a (10-1)-oriented monoclinic Cu2Ti5O12 surface in P21/c, No. 14 was studied in r2SCAN+U+rVV10 (remark: perhaps lowered by a distortion), where its surface energy equals 1.4 J m-2.
Within r2SCAN, orthorhombic TaIrGe in Pnma, No. 62 is found to have a formation energy from the elements of -0.5 eV atom⁻¹.
Within r2SCAN+U, cubic Cu3B7O12 in F-43c, No. 219 is found to have a bulk modulus B_0 of 108 GPa.
Within r2SCAN+rVV10, monoclinic LiTlBr4 in P21/c, No. 14 is found to have a bulk modulus B_0 of 14 GPa.
rhombohedral AlSiTe in R-3m, No. 166 was studied in r2SCAN, where its mass per unit volume equals 3.61 g/cm³, its decomposition energy ΔE_d (compound minus competing phases) equals 1 meV atom⁻¹ and its cohesive energy (E_coh) equals 3.82 eV atom⁻¹.
tetragonal KSr2Hf2TiON5 in P4/nmm, No. 129 was studied in r2SCAN, where its Wulff shape flatness equals 3.81.
rhombohedral NiCr2Te3 in R-3c, No. 167 was studied in r2SCAN, where its volume per atom equals 22 Å^3/atom.
Within r2SCAN+rVV10, tetragonal CsPt6Te2 in P4/mmm, No. 123 is found to have a mass per unit volume of 13.14 g/cm³, a decomposition energy ΔE_d (compound minus competing phases) of 146 meV atom⁻¹, a cohesive energy (E_coh) of 4.94 eV atom⁻¹ and a density of states at the Fermi level of 0.95 per eV per atom.
Within r2SCAN, triclinic BaZn3(NH2)3ClF4 in P1, No. 1 is found to have a calculated smallest direct band-gap energy E_g,dir of 3.60 eV and a calculated band gap including spin-orbit coupling of 3.51 eV.
Within r2SCAN+rVV10, tetragonal CsGaSb4Si2Se12 in P-42c, No. 112 is found to have a volume per atom of 29 Å^3/atom.
a (110)-oriented zinc-blende indium(III) antimonide surface was studied in r2SCAN (remark: on (110), C next to In, H to In and Sb), where its r2SCAN E_act for surface dissociation of CH4 (gas-phase initial state) equals 2.16 eV.
orthorhombic Co6GeB2 in Immm, No. 71 (double counting: fixed, kelvin: 600) was studied in r2SCAN+DMFT at 600 K with a fixed double counting, where its smaller of the magnetic-ion shares of the valence and conduction band edge states in DMFT, taken as 0 when no gap exists or a wide band sets it equals 0.00 %.
Ba16Al8SnSb7S39Cl in Cm was studied in HSEsol, where its net magnetic moment μ equals 0.0 μB per atom.
orthorhombic ordered Hg0.25Cd0.75O in Pmn21, No. 31 was studied in r2SCAN, where its net magnetic moment μ equals 0.0 μB per atom.
Within HSE06, kesterite Ag2ZnSiS4 is found to have a calculated VBM–CBM gap of 2.9 eV. Measurements on Ag2ZnSiS4 (monoclinic, Pc) find a band gap of 3.28 eV (direct).
orthorhombic lanthanum gadolinium oxide in Pnma, No. 62 was studied in r2SCAN (remark: the magnetic order is undecided), where its net magnetic moment μ equals 0.0 μB per atom.
Within optB86b-vdW, rhombohedral CuNbS2 in R3m, No. 160 is found to have a formation energy from the elements of -0.9 eV atom⁻¹.
Within r2SCAN+rVV10, orthorhombic Rb3BAs2 in Immm, No. 71 is found to have a net magnetic moment μ of 0.0 μB per atom.
Within r2SCAN, rhombohedral NaAc3CdO6 in R-3c, No. 167 (elements: metals) is found to have an energy cost of the most favourable interchange of two atoms of different species of 0.39 eV.
hexagonal Sc3Mo2Pb2B8 in P-6m2, No. 187 was studied in r2SCAN, where its formation energy from the elements equals -0.6 eV atom⁻¹.
cubic YBi3O6 in Ia-3, No. 206 was studied in r2SCAN+U, where its formation energy from the elements equals -1.9 eV atom⁻¹.
orthorhombic Ga3Se2S in Cmcm, No. 63 was studied in r2SCAN+rVV10, where its volume per atom equals 24 Å^3/atom.
Hf2ZrSe6 in P-3m1 was studied in r2SCAN+D4, where its formation energy from the elements equals -1.6 eV atom⁻¹.
tetragonal Cu2B4O7 in I41cd, No. 110 was studied in r2SCAN+U, where its net magnetic moment μ equals 0.0 μB per atom.
tetragonal Mg2RhCuSb2 in I-42d, No. 122 was studied in r2SCAN+rVV10, where its mass per unit volume equals 6.49 g/cm³, its decomposition energy ΔE_d (compound minus competing phases) equals 7 meV atom⁻¹, its cohesive energy (E_coh) equals 3.65 eV atom⁻¹ and its density of states at the Fermi level equals 0.39 per eV per atom.
Within r2SCAN, TaGaAs in C2/m is found to have a net magnetic moment μ of 0.0 μB per atom.
a (213)-oriented tetragonal Cu3SbTe4 surface in I-42m, No. 121 was studied in r2SCAN+rVV10, where its surface energy equals 0.5 J m-2.
Within r2SCAN, tetragonal Ag2CuPSe4 in I-4, No. 82 is found to have a mass per unit volume of 5.58 g/cm³, a decomposition energy ΔE_d (compound minus competing phases) of 12 meV atom⁻¹ and a cohesive energy (E_coh) of 3.06 eV atom⁻¹.
Within r2SCAN, orthorhombic NaY7Si8 in Pmmn, No. 59 is found to have a net magnetic moment μ of 0.0 μB per atom.
Within r2SCAN+rVV10, orthorhombic MoIn16Al16Sb31 in Cmm2, No. 35 is found to have a maximum local magnetic moment of 1.98 Bohr magnetons, a magnetization of 0.00 T and a magnetic energy difference ΔE = E_other − E_FM (lowest-energy other order) of -2 meV per magnetic atom.
triclinic KH2S3 in P1, No. 1 was studied in r2SCAN+rVV10, where its hole polaron level above the VBM equals 1.50 eV and its stabilisation energy of the self-trapped hole relative to the delocalised hole equals 0.60 eV.
orthorhombic Sr6Mn2TiGe3O18 in Pmmm, No. 47 was studied in r2SCAN, where its maximum local magnetic moment equals 2.44 Bohr magnetons, its magnetization equals 0.00 T and its magnetic energy difference ΔE = E_other − E_FM (lowest-energy other order) equals -39.2 meV per magnetic atom.